Computed values

MgPd5 (No. 65), ε_biax = +2.4% in the (001) plane, all other strains zero; rMS-RPBEl; density of states within about 0.2 eV of the Fermi level: 1.060 states/eV per atom; energy relative to the unstrained cell: 16.66 meV/atom; mean in-plane stress, positive in tension: 6.884 GPa
In4HgSeTe2 (P2/m); r²SCAN; density of states within about 0.2 eV of the Fermi level: 0.374 states/eV per atom